Simulation summary

trigonal MgSnTeO₆ (P321)
functional: HSE06
calculated E_g: 4.07 eV

hexagonal CaCu₄Ga₆ (P6̄m2)
functional: r2SCAN
absorption cross section per unit volume of a small sphere in water from 400 to 700 nm: 11 μm²/μm³
absorption cross section per unit volume of a small sphere in water from 700 to 1350 nm: 2.6 μm²/μm³

Y4MgAl3 (P4/mmm)
functional: r2SCAN
calculated E_g: 0.00 eV

tetragonal LiAlBr₄ (I4̄)
functional: r2SCAN+rVV10
energy offset between the first and second valence bands: 0.08 eV

tetragonal Ca₂Ru₃RhSi₄ (P4̄m2)
functional: r2SCAN
elastic stiffness constant C11: 255 GPa
elastic stiffness constant C12: 97.5 GPa
elastic stiffness constant C13: 76.6 GPa
elastic stiffness constant C33: 167 GPa
elastic stiffness constant C44: 68.3 GPa
elastic stiffness constant C66: 118 GPa

monoclinic C₁₆H₁₄N₄O (P2₁)
functional: HSE06
calculated minimum vertical gap between the valence and conduction bands: 4.97 eV
calculated E_g^SOC: 4.95 eV

CaMg2Ag2 (I4/mmm)
functional: r2SCAN
absorption cross section per unit volume of a small sphere in water from 400 to 700 nm: 25 μm²/μm³
absorption cross section per unit volume of a small sphere in water from 700 to 1350 nm: 2.0 μm²/μm³

NiAs-type TiSb
functional: r2SCAN
unscreened Drude plasma frequency ħω_p: 2.24 eV
minimum Drude plasma frequency over polarization directions: 1.67 eV
energy of the lowest plasmon mode: 18.12 eV
opaque-surface solar absorptance α_sol: 52 %
T_lum (film thickness 10 nm): 25 %
energy width ΔE of the hyperbolic window: 0.00 eV

SrRuPdSn2 (P4/nmm), 99Ru Mössbauer spectrum
functional: r2SCAN
δ(Ru) relative to metallic Ru: -0.60 mm/s
Mössbauer quadrupole coupling of ruthenium: 0.42 mm/s
principal component of the electric field gradient at the ruthenium site: 5.47 ×10²¹ V/m²
asymmetry parameter of the electric field gradient at Ru: 0.00

KHgSnBr5 (C2/c)
functional: r2SCAN+rVV10
E_above_hull: 79 meV per atom
atomization energy per atom: 2.53 eV atom⁻¹
mass density: 4.41 g/cm^3
formation energy E_f calculated with spin–orbit coupling (SOC): -0.961 eV atom⁻¹

rhombohedral Ba₃Cu₂Al₇ (R3̄m)
functional: r2SCAN
unscreened Drude plasma frequency ħω_p: 4.23 eV
minimum Drude plasma frequency over polarization directions: 4.15 eV
energy of the lowest plasmon mode: 11.58 eV
plasmonic quality factor −ε_1/ε_2 at 633 nm: 0.31
opaque-surface solar absorptance α_sol: 36 %
T_lum (film thickness 10 nm): 23 %

tetragonal YSc₃Zn₄ (P4/mmm)
functional: r2SCAN
imaginary part of the interband dielectric function at 3 eV: 12
imaginary part of the interband dielectric function at 5 eV: 6.1

monoclinic YNb₂Mn₉ (C2/m)
functional: r2SCAN
largest sphere-integrated spin magnetisation: 3.54 μ_B

tetragonal Ag₂Zn (I4/mmm)
functional: r2SCAN
reflectance at 450 nm: 63 %
reflectance at 550 nm: 92 %
reflectance at 633 nm: 95 %
reflectance at 650 nm: 95 %

Ba3Sr7Ca2 (P2/m)
functional: r2SCAN
shortest Sr–Ca bond length: 3.80 angstrom
nearest-neighbour spacing d(Sr–Sr): 3.96 angstrom
shortest Ba–Sr bond length: 4.14 angstrom
nearest-neighbour spacing d(Ba–Ba): 4.30 angstrom

Sc4PCl6 (Pbam)
functional: r2SCAN+rVV10
V/N: 24.5 Å³/atom